compound  case  method  remark  result
initially bare monoclinic HfO2(-111), then modified (O replaced by 2 F: 5.3 per nm²)  recoil ejection of HfF4 from the surface, kick along the outward normal to the group HfF4 as a whole with ligands that it shared with its neighbours, which has 3 Hf-O, 1 Hf-F and 4 F-Hf bonds to the surface and whose Hf lies 1.86 Å below the highest atom, 1.31 nm² cell at 0 K  RPBE on r²SCAN geometries  not checked against measurements  unrelaxed removal energy of neutral HfF4 (all atoms fixed) 12.44 eV
Si(100)-(2×1), with one H on each dimer atom, then modified (added HCl: 3.4 per nm²)  recoil ejection of H from the surface, kick along the outward normal to the H atom, which has 1 H-Si bond to the surface and lies 2.10 Å below the highest atom, 1.18 nm² cell at 0 K  r²SCAN+rVV10 on r²SCAN geometries  the same calculation in r2SCAN missed its lab check on differences between elements' cohesive energies  E_removal (neutral H to infinite separation, unrelaxed) 3.51 eV